First-principles data

Compound, Symmetry, Functional, Result
trigonal Mg4Zn2S3Se3, "P3m1, #156", PBEsol, C13 39.66 GPa; C33 95.40 GPa; C44 15.15 GPa; νH 0.352; longitudinal sound velocity vl (polycrystalline) 4.938 km/s; S-wave velocity of the polycrystalline material 2.361 km/s
trigonal LiIrS2, "P-3m1, #164", PBEsol, C13 40.30 GPa; C33 91.56 GPa; C44 31.34 GPa; νH 0.265; longitudinal sound velocity vl (polycrystalline) 4.500 km/s; S-wave velocity of the polycrystalline material 2.544 km/s
Ba3Cu2Cd2As4, P-3m1, r2SCAN, C13 29.54 GPa; C33 89.98 GPa; C44 31.12 GPa; νH 0.242; longitudinal sound velocity vl (polycrystalline) 4.009 km/s; S-wave velocity of the polycrystalline material 2.338 km/s
rhombohedral InGa5ScN7, "R3m, #160", PBEsol, C13 88.92 GPa; C33 343.5 GPa; C44 43.87 GPa; νH 0.319; longitudinal sound velocity vl (polycrystalline) 6.692 km/s; S-wave velocity of the polycrystalline material 3.450 km/s
InGaAl3N5, R3m, PBEsol, C13 87.63 GPa; C33 396.7 GPa; C44 76.67 GPa; νH 0.279; Vickers hardness (empirical model) 14.13 GPa; longitudinal sound velocity vl (polycrystalline) 7.975 km/s
tetragonal VPd2Cu, "P4/mmm, #123", HSE06, C13 138.4 GPa; C33 235.1 GPa; C44 93.45 GPa; νH 0.329; longitudinal sound velocity vl (polycrystalline) 5.189 km/s; S-wave velocity of the polycrystalline material 2.617 km/s
tetragonal Pd2AuIn, "P4/mmm, #123", r2SCAN, C13 131.1 GPa; C33 206.0 GPa; C44 75.73 GPa; νH 0.337; longitudinal sound velocity vl (polycrystalline) 4.200 km/s; S-wave velocity of the polycrystalline material 2.082 km/s
trigonal SrPtWO6, "P312, #149", PBEsol, C13 68.84 GPa; C33 100.4 GPa; C44 38.81 GPa; νH 0.329; longitudinal sound velocity vl (polycrystalline) 4.526 km/s; S-wave velocity of the polycrystalline material 2.284 km/s
Rb2CdF2Cl2, I4/mmm, AM05, C13 9.73 GPa; C33 35.79 GPa; C44 5.05 GPa; νH 0.301; longitudinal sound velocity vl (polycrystalline) 3.290 km/s; S-wave velocity of the polycrystalline material 1.754 km/s
tetragonal ordered Cs0.5Rb0.5LiSe, "P4mm, #99", SG4, C13 12.69 GPa; C33 25.87 GPa; C44 10.00 GPa; νH 0.234; longitudinal sound velocity vl (polycrystalline) 3.037 km/s; S-wave velocity of the polycrystalline material 1.790 km/s
rhombohedral Ca2Rh3Li, "R-3m, #166", HSE06, C13 39.57 GPa; C33 119.6 GPa; C44 22.27 GPa; maximum atom-resolved spin moment 0.644 μB; νH 0.316; longitudinal sound velocity vl (polycrystalline) 4.725 km/s
hexagonal BaPd2, "P6/mmm, #191", r2SCAN, C13 33.28 GPa; C33 72.98 GPa; C44 17.52 GPa; νH 0.340; longitudinal sound velocity vl (polycrystalline) 3.459 km/s; S-wave velocity of the polycrystalline material 1.705 km/s